Task: estimate the PBEsol result for AlB2N3 (space group No. 156) (remark: without LO-TO splitting).
Answer: ω_max(Γ) 1161 1/cm

Task: estimate the PBEsol result for K2TlInO4 (space group No. 10) (remark: without LO-TO splitting).
Answer: ω_max(Γ) 454 1/cm

Q: What does PET-MAD-S 1.6 (machine-learned potential) give for Rb2Ag2SeTe (space group No. 187) (-3% biaxial strain in the (10-10) plane, other dimensions held) (remark: without LO-TO splitting)?
A: The ω_max(Γ) is 176 1/cm.

Q: What does HSE06 give for ScPd2Ga2 (space group P-3m1) (remark: without LO-TO splitting)?
A: The ω_max(Γ) is 243 1/cm.